DFT results

HSE gives Ir on Si's site in alpha-quartz SiO2 (space group P3221) (charge -1, spin 1, about C2 symmetry, nucleus: O with 1 Si at 1.60 Å and 1 Ir at 1.95 Å, 1.95 Å from the atom with the most spin, mean of 2 alike) a ¹⁷O HFC principal value A_ii (lowest in magnitude) of 4.33 MHz, a ¹⁷O A-tensor eigenvalue of intermediate magnitude of 6.10 MHz, a ¹⁷O principal hyperfine coupling constant (largest in magnitude) of -26.6 MHz and a core correction A_1c to the ¹⁷O Fermi-contact hyperfine coupling of 7.78 MHz. HSE gives the complex formed by Hf-site La and Hf-site Ga (La_Hf–Ga_Hf) in ordered Hf0.5Zr0.5O2 (space group Pc) (polar orthorhombic phase, Hf and Zr in alternate (001) planes, charge -1, spin 1/2, about C1 symmetry, nucleus: O with 1 Ga at 1.93 Å, 1 O at 2.09 Å, 1 Zr at 2.13 Å and 1 La at 2.44 Å, 2.09 Å from the atom with the most spin) (remark: this charge is never the stable one) a ¹⁷O HFC principal value A_ii (lowest in magnitude) of -3.66 MHz, a ¹⁷O A-tensor eigenvalue of intermediate magnitude of -4.14 MHz, a ¹⁷O principal hyperfine coupling constant (largest in magnitude) of -218 MHz and a core correction A_1c to the ¹⁷O Fermi-contact hyperfine coupling of 61.6 MHz.